Simulation summary

DFT (PBEsol) gives Ti2NbHfN4 (space group #65) a calculated band gap of 0.00 eV.